{"formula": "low-density non-crystalline InGaZnO4 (mass density 4.75 g/cm³)", "case": "O atom (bonded to 2 In and 1 Ga at 1.82 to 2.22 Å) (the lower in coupling of 2 such), defect-free, quenched sample 2", "xc": "LAK on r²SCAN geometries", "remark": "such values missed their lab check; a learned potential made the glass; the sign means little, as η is near 1", "quadrupole coupling C_Q of ¹⁷O [MHz]": -3.25}